| Compound | Symmetry | lab value | Functional | Shear modulus G [GPa] | Tensile modulus [GPa] | Poisson ratio | Theoretical density [g cm⁻³] | Bulk modulus B [GPa] | Universal elastic anisotropy index |
|---|---|---|---|---|---|---|---|---|---|
| CuMnS4V | Imma | - | r2SCAN | 40.5 | 106 | 0.31 | 4.12 | 92.9 | 0.14 |
| ordered BaMg0.8Zn0.2 | P4/mmm | - | r2SCAN | 12.0 | 29.3 | 0.22 | 3.51 | 17.6 | 1.2 |
| Ag2SbTe5 | P-1 | - | r2SCAN+rVV10 | 14.2 | 39.2 | 0.38 | 7.01 | 55.4 | 6.2 |
| CrDyO3 | Pnma | density 7850 kg/m³ | r2SCAN+U | 107 | 274 | 0.28 | 7.99 | 210 | 0.14 |